[HSE06] extra potassium atom in an interstitial position near the (001) Si/SiO2 boundary (atomistic model 2), 0.4 Å into the amorphous SiO2 from interface 1, bonded to 6 O at charge +1 (remark: one site in one model; shallow levels aren't counted): stable defect charge state q from VBM to CBM of Si = 1 e
[HSE06] N dangling bond (backed by two Si) with added CH3 near the interface of Si4O5N2 on Si(001), 4.5 Å into the amorphous Si4O5N2 from interface 2 (remark: one site in one model; shallow levels aren't counted; a lower structure may be missing): stable defect charge state q from VBM to CBM of Si = 0.00 e